{"compound": "reaction Ru(CH2CHCHCH2)(PhEt)* + O* → Ru(PhEt)* + CH2CHCHCH2O* on Ru(0001) precovered with 7.5 O per nm²", "system": "1.59 nm² cell, PhEt: ethylbenzene", "method": "rev-vdW-DF2", "remark": "this method missed its lab check on clean surfaces' barriers; an adsorbate's ring lies on the surface, and has nearly left its metal; an adsorbed state may be short-lived; the barrier may be far too high, as the path may not begin at the reactant's lowest pose; only an estimate, as no saddle converged", "energy barrier measured from the isolated adsorbed reactants [eV]": 2.05}
{"compound": "indium zinc oxide (amorphous, 1 In per 5 Zn)", "system": "Zn atom (bonded to 4 O; 3.75 Å from the defect) at interstitial H (charge +1; as a hydroxyl; nearest metals Zn at 2.4 Å, Zn at 2.4 Å, Zn at 2.6 Å, Zn at 2.6 Å and In at 2.7 Å)", "method": "DFT (r2SCAN)", "remark": "such values missed their lab check; a learned potential made the glass", "⁶⁷Zn quadrupolar coupling constant C_Q [MHz]": 10.1, "asymmetry parameter η of the electric field gradient tensor": 0.73}
{"compound": "t-phase HfO2 (P42/nmc) with 18.8% Ho (cation-site basis) and 4.69% compensating O vacancies (O-site basis)", "system": "fully relaxed, single Hf26Ho6O61 SQS", "method": "hybrid DFT (HSE06)", "remark": "not checked against measurements; the tetragonal cell is distorted, and is tetragonal only on average; nearer to cubic than to tetragonal; 4f levels left out", "computed band-gap energy (counting any defect levels) [eV]": 5.89}
{"compound": "amorphous In-Ga-Zn oxide (In:Ga:Zn = 2:1:1)", "system": "O atom (bonded to 3 In; 2.69 Å from the defect) at an O vacancy holding two H (charge 0; as two H on metals; the missing O was bonded to 3 In; nearest metals In at 1.9 Å, In at 2.1 Å, In at 2.3 Å, In at 3.1 Å and Ga at 3.4 Å)", "method": "DFT (r2SCAN)", "remark": "not checked against measurements; a learned potential made the glass; with the core hole its sign may differ", "initial-state oxygen 1s core-electron binding energy minus its mean value in the film without defects [eV]": -0.80, "O 1s binding energy shift without final-state effects, relative to the same atom in the absence of the defect [eV]": 0.10}
{"compound": "single Ta adatom on free-standing pristine monolayer 1H-MoS2 under 4% biaxial tensile strain", "method": "r2SCAN+rVV10", "remark": "this method missed its lab check", "E_bind at the most favourable binding site, free-atom reference, positive when bound [eV]": 5.53, "formation energy at the most stable site, referenced to bulk Ta [eV]": 2.78}
{"compound": "HfZrO4", "space_group": "P-1, No. 2", "system": "Pb on the Zr site (Pb_Zr), ordered alloy, chemical potentials referenced to the elemental phases", "method": "hybrid DFT (HSE06)", "remark": "a hybrid suits this metal reservoir poorly; not checked against measurements", "formation energy with the Fermi level at midgap [eV]": 9.05, "thermodynamically stable charge state at EF = E_VBM + Eg/2 [e]": 0.00, "formation energy at the VBM for charge state 0 [eV]": 9.05, "formation energy at the VBM for charge state -2 [eV]": 15.38}
{"compound": "SiH3SiH2SiH2 adsorbed on Ni/Si-terminated NiSi(111) precovered with 1.9 acac per nm²", "system": "1.54 nm² cell, acac: acetylacetonate", "method": "RPBE//rev-vdW-DF2", "remark": "the same calculation in rev-vdW-DF2 missed its lab check on clean surfaces", "formation energy relative to SiH4(g) and H2(g) [eV]": 0.19}
{"compound": "HfO2", "space_group": "Pca21", "system": "Mg on Hf's site next to Sc on Hf's site, charge 0, spin 1/2, about C1 symmetry, nucleus: Sc with 6 O at 2.02 to 2.26 Å, part of the defect, 4.17 Å from the atom with the most spin", "method": "DD-PBE0 on HSE06 geometries", "remark": "transition-metal guests' couplings missed their lab check; a lower, rearranged state exists; the electron may be partly the host's own", "Fermi contact hyperfine coupling of ⁴⁵Sc [MHz]": -0.35, "⁴⁵Sc dipolar hyperfine coupling constant T (A∥ = a_iso + 2T) [MHz]": 0.46}
{"compound": "indium zinc oxide (amorphous, 1 In per 2 Zn)", "system": "O atom (of those within 4 Å) whose 1s level changes most at an O vacancy (charge 0)", "method": "DFT (r2SCAN)", "remark": "such values missed their lab check; a learned potential made the glass; some sites may ionize in a larger cell; some sites aren't minima in HSE06; some sites include a lasting rearrangement of the glass", "mean magnitude of the ¹⁷O quadrupolar coupling constant C_Q over 26 sites [MHz]": 2.89, "minimum magnitude of the ¹⁷O quadrupolar coupling constant C_Q over 26 sites [MHz]": 1.22, "largest absolute ¹⁷O quadrupole coupling constant C_Q among 26 sites [MHz]": 5.66, "standard deviation (1σ) of the magnitude of the ¹⁷O quadrupolar coupling constant C_Q over 26 sites [MHz]": 1.26, "mean absolute ¹⁷O NQCC (C_Q) for the 8 sites with a first coordination shell of 2 In and 2 Zn [MHz]": 2.61, "mean absolute ¹⁷O NQCC (C_Q) for the 3 sites with a first coordination shell of 1 In and 2 Zn [MHz]": 4.41}
{"compound": "reaction TiCpCl3* → TiCpCl2* + Cl* on Si-terminated C54-TiSi2(111) precovered with 8.8 Si per nm²", "system": "lateral cell area: 1.36 nm²", "method": "RPBE//rev-vdW-DF2", "remark": "the reactant is unbound in this method, so this means little", "activation energy from the adsorbed reactant [eV]": 0.77}
{"compound": "zinc-blende GaAs", "space_group": "F-43m", "system": "interstitial Pt, charge +1, spin 1/2, about C1 symmetry, nucleus: Ga with 3 As at 2.40 to 2.57 Å and 1 Pt at 2.43 Å, 3.0 Å from the atom with the most spin", "method": "r2SCAN on HSE06 geometries", "net spin within the atom's Voronoi cell [electrons]": 0.017}
{"compound": "w-AlN", "system": "Be on the Al site complexed with Hf on the Al site (Be_Al–Hf_Al), -1 charge state, S = 1/2, symmetry close to C1", "method": "r2SCAN on HSE06 geometries", "summed spin population Σρ(Al) [electrons]": 0.31, "summed spin population Σρ(Be) [electrons]": 0.00, "summed spin population Σρ(Hf) [electrons]": 0.37, "summed spin population Σρ(N) [electrons]": 0.31}